PET-OMat-S (machine-learned potential) gives InGaAl2Sb4 (I-4, tetragonal) a minimum optical phonon frequency ω_min at the Γ point (imaginary modes negative) of 51.91 1/cm.

r2SCAN gives ZrCu2Ni2Ga (Imm2) (-1% biaxial strain in the (001) plane) a minimum optical phonon frequency ω_min at the Γ point (imaginary modes negative) of 74.87 1/cm.